Computed values

Crystal  Space group  Case  Theory  Remark  Result
ordered ZnSiP1.5As0.5  C2, no. 5  Ge at the As position, 1 of 4 replaced  HSE03  -  calculated widest gap in the density of states around EF 0.857 eV; calculated E_LUMO − E_HOMO 0.270 eV; net spin magnetization integrated over the cell 0.998 μ_B; maximum atom-resolved spin moment 0.263 μ_B
Ba2Ca2SbBiS  I4mm  N substituting for S, 1 in 5  DFT-r2SCAN  -  calculated widest gap in the density of states around EF 0.848 eV; calculated E_LUMO − E_HOMO 0.000 eV
barium tetrafluorobromate  I-4, no. 82  O at the F position (site 2 of 4), 1 of 32 replaced  DFT-PBEsol  -  substitutional energy 2.23 eV
AuAsTe (100) surface  C2/m, no. 12  11.8 Å thin film  DFT (LDA)  -  vacuum work function 4.82 eV
CuBa2O4 (001) surface  I4/mmm, no. 139  12.8 Å thin film  SevenNet-l3i5 (machine-learned potential)  -  surface energy σ 0.29 J m⁻²
plutonium oxychloride  P4/nmm, no. 129  -  DFT-HSE06  -  net magnetic moment μ 1.67 Bohr magnetons per atom
ordered TaW0.5Mo1.5N2 (110) surface  P4mm, no. 99  6.4 Å thin film  DFT-HSE06  doubtful: it includes the strain energy of another functional's geometry  surface energy σ 2.40 J m⁻²
Al2CuTa  P4/mmm, no. 123  neutral Al-on-Cu antisite, 32-atom supercell  DFT (LDA)  -  mean density of states in a window of roughly ±0.4 eV centred on EF 0.308 states/eV per atom
InCdCsP2  C2/m, no. 12  Se at the P position (3-fold site), 1 of 12 replaced  DFT-PBEsol  doubtful  substitutional energy -0.77 eV
dinickel germanide  P6_3/mmc, no. 194  Ta at the Ge position, doped with 16.7% tantalum  DFT-r2SCAN  -  mean density of states in a window of roughly ±0.4 eV centred on EF 0.493 states/eV per atom
Al3Cu4Ag (11-20) surface  P3m1, no. 156  6.8 Å thin film  vdW-DF2  -  mean density of states in a window of roughly ±0.2 eV centred on EF 0.325 states/eV per atom
Ca8PdAu5  I-4  neutral N interstitial, 28-atom cell, from the pure elements  DFT-PBEsol  -  formation energy -0.76 eV